Simulation summary

## Ag5CuSn2 (#6), -2% [010] uniaxial strain
PET-OMat-S (machine-learned potential) results
strain energy per atom: 1.171 meV atom⁻¹
uniaxial normal stress (compression negative): -1.010 GPa